Calculated properties

According to r2SCAN+rVV10, an Ag adatom on Rh(100) (remark: this method missed its lab check on barriers; the program warned about an electronic state) has a hopping diffusion barrier in the easiest direction of 0.480 eV. At the RPBE//r2SCAN+rVV10 level, the reaction H(surface) + HCl(g) → Cl(surface) + H2(g) on 4H-SiC(0001) (top Si atoms each bonded to one H) after replacing 3.1 H/nm² with Cl (0.98 nm² cell) (remark: r2SCAN+rVV10 missed its lab check on metals; on the hexagonally stacked one of this polytype's two terraces) shows a mean reaction energy (from zero up to this coverage) of -0.61 eV and a mean reaction energy (from 1.0 per nm² up to this coverage) of -0.60 eV. According to one-shot HSE06 on r2SCAN+rVV10 orbitals and geometries, an unsupported (10-10) nanosheet of 6 cation layers taken from the wurtzite polymorph of ZnO (P6_3mc) (2×1 cell, bare, doped with 1 Ga for Zn and 1 N for O per 34 Å² cell, dopants in the middle layers) (remark: not checked against measurements; the k-mesh can miss a band edge) has an ionisation energy (face with the higher vacuum level) of 7.01 eV, an ionisation energy (face with the lower vacuum level) of 6.58 eV, an electron affinity (face with the higher vacuum level) of 4.73 eV, an electron affinity (face with the lower vacuum level) of 4.30 eV and a calculated band gap (counting any surface states) of 2.28 eV. At the DFT-r2SCAN level, Si diffusion along the coincidence interface of Ru(0001) with N-terminated TiN(111) (matched at 16:13 surface cells, rotated by 13.9°, TiN strained by 0.3% and 0.3%) (remark: this method missed its lab check; an idealized interface) shows an energy of the substitutional Si above the most stable state of Si there of 0.00 eV and an energy of the pair of substitutional Si and a vacancy on Ru sites above the most stable state of Si there of 0.76 eV. According to HISS, Al on N's site in wurtzite AlN [P63mc] (net spin 2 μB at charge 0 and 1 μB at charge -1) (remark: such barriers missed their lab check, and real ones can be far lower) has a Marcus capture barrier (electron capture at charge 0) of 0.60 eV. At the PBEsol on HSE06 geometries level, the Ge-Sr pair (Ge_{Zr}–Sr_{Zr}) in monoclinic ZrO2 (charge -1, spin 1/2, about C1 symmetry, nucleus: Ge with 6 O at 1.85 to 2.05 Å, part of the defect, 2.92 Å from the atom with the most spin) (remark: this charge is never the stable one; the isotropic part lacks core polarization) shows an isotropic ⁷³Ge hyperfine coupling a of 6.53 MHz and an axial ⁷³Ge hyperfine coupling b (A∥ = a + 2b) of 0.14 MHz. According to r2SCAN+rVV10, one H2O molecule in amorphous CaMgSi2O6 (at one cell's lowest site, centred 1.84 Å from the nearest atom of the undisturbed glass, closest contact H to O 1.55 Å, at rest) (remark: a learned potential made the glass; bonds of the glass change; for the intact gas, which may also react with the glass) has a harmonic wavenumber of the guest with the glass held still (7th highest mode) of 450 cm-1, a harmonic wavenumber of the guest with the glass held still (8th highest mode) of 320 cm-1 and a harmonic wavenumber of the guest with the glass held still (9th highest mode) of 280 cm-1. At the LAK on r2SCAN geometries level, an O atom (bonded to 4 Zn; 3.75 Å from the defect) at an O vacancy holding one H (charge -1; as H on metal; the missing O was bonded to 4 Zn; nearest metals Zn at 1.7 Å, Zn at 1.8 Å, Zn at 2.3 Å, Zn at 3.2 Å and Zn at 3.4 Å) in amorphous ternary oxide containing indium and zinc in a mole ratio of 1 to 2 (remark: such values missed their lab check; a learned potential made the glass; it may ionize in a larger cell; metals trap two of the electrons, and in HSE06 such forms are almost never as stable as charge +1; includes a lasting rearrangement of the glass) shows a quadrupole coupling C_Q of ¹⁷O of 2.54 MHz. According to PBE0-D3(BJ)/SMD//B3LYP-D4, the aqueous oxidation of the Ge-Si bond of GeH(OH)2-SiH3 (a cluster model of SiGe) by H2O2 with HF (3 further explicit waters, etchant at 1 mol/L, its parts already together, multistep oxidation) (remark: this method missed its lab check) has a Gibbs energy of the fourth intermediate relative to the separated reactants (with the bond broken and nothing in its place, 25 °C) of 18.6 kJ/mol, a Gibbs energy of the fifth transition state relative to the separated reactants (Ge-O forms, O-O breaks and 3 H transfers, 25 °C) of 67.6 kJ/mol and a Gibbs energy of the product complex relative to the separated reactants (25 °C) of -430.8 kJ/mol. According to r2SCAN+rVV10, the reaction AsH2C(CH3)3(g) + CH3* → AsHC(CH3)3* + CH4(g) (exchange with a surface group; the molecule's H atom bonds to the surface group's C atom, and the rest of the molecule stays on the surface) at a surface Ga atom on otherwise clean GaAs(001) c(4×4)α (a neighbouring As bears H, the dimer is the middle one of its block, 1.28 nm² cell) (remark: not checked against measurements) has an adsorption energy before reaction (negative if bound) of -0.95 eV, a reaction energy (from the separated reactants to the separated products) of -0.16 eV, a reaction energy (from the separated reactants to the adsorbed products, before desorption) of -0.34 eV and a desorption energy of the gaseous product of 0.18 eV. According to DFT-r2SCAN, rutile GeO2 (P42/mnm) with Hf on 4.17% of the Ge sites (1.5×10²¹ cm⁻³) (periodic array of neutral dopants, at the undoped r2SCAN lattice, no spin-orbit coupling) (remark: not checked against measurements) has a shift of the valence band edge on doping (aligned at the host's cores) of -0.011 eV, a spectral weight kept by the valence band edge of 99 %, a share of the valence band edge on Hf of 0.1 %, a shift of the conduction band edge on doping (aligned at the host's cores) of 0.210 eV, a spectral weight kept by the conduction band edge of 94 % and a share of the conduction band edge on Hf of 0.6 %. At the r2SCAN+rVV10//rev-vdW-DF2 level, the reaction AlH(CH3)2* → Al(CH3)2* + H* on Al-terminated Al3Ta(110) precovered with 8.6 CH3 per nm² (1.4 nm² cell) (remark: the same calculation in rev-vdW-DF2 missed its lab check on clean surfaces' barriers; an adsorbed state may be short-lived; the layer has a lower arrangement that the search missed; the layer rearranges into a higher form than its reference, and a lower one may exist) shows an activation barrier from the adsorbed reactant of 1.30 eV. According to LAK on r2SCAN geometries, P63mc 4H-SiC with 1.56% substitution of Si by Mn (7.6×10²⁰ cm⁻³) (periodic array of neutral dopants, site beside 4 C (quasi-cubic), at the undoped r2SCAN lattice, site symmetry 3m, no spin-orbit coupling) (remark: not checked against measurements; another form is close in energy, and other methods may prefer it) has a calculated mean energy of the lowest majority-spin Mn d level in the gap (above the valence band edge) of 1.33 eV, a calculated bottom of the lowest majority-spin Mn d level in the gap (above the valence band edge) of 1.17 eV, a calculated top of the lowest majority-spin Mn d level in the gap (above the valence band edge) of 1.47 eV, a filling of the lowest majority-spin Mn d level in the gap of 51 % and a share on Mn of the lowest majority-spin Mn d level in the gap of 47 %. According to RPBE//rev-vdW-DF2, Ni(cyclo[C(CHCH3)CHCHCHCH])(EtCp) adsorbed on Ni/Si-terminated NiSi(111) precovered with 1.3 (EtCp) per nm² (1.54 nm² cell) (remark: the same calculation in rev-vdW-DF2 missed its lab check on clean surfaces; an adsorbed state may be short-lived) has a change in adsorption energy from the clean surface (positive if weaker) of 0.57 eV. At the r2SCAN ΔSCF on r2SCAN+rVV10 geometries level, a C atom (bonded to 3 H and C; one of 4 alike) of intact adsorbed Hf(NEtMe)4 on bare Ir(111) slab (coverage 0.63 per nm²) (remark: not checked against measurements) shows an initial-state part of the C 1s shift (relative to C bonded to 3 H and C in gaseous Hf(NEtMe)4, after adding the adsorbate-free surface's work function) of 1.63 eV. According to r2SCAN on HSE06 geometries, the C-Y pair (C_{O}–Y_{Zr}) in ordered Hf0.5Zr0.5O2 [Pc] (polar orthorhombic phase, Hf and Zr in alternate (001) planes, charge +2, spin 1/2, on the O site with 2 Hf and 2 Zr at a mean 2.19 Å, about C1 symmetry, nucleus: Y with 7 O at 2.11 to 2.82 Å, part of the defect, 3.3 Å from the atom with the most spin) (remark: the isotropic part lacks core polarization) has an isotropic ⁸⁹Y hyperfine coupling a of 0.43 MHz and an axial ⁸⁹Y hyperfine coupling b (A∥ = a + 2b) of -0.06 MHz.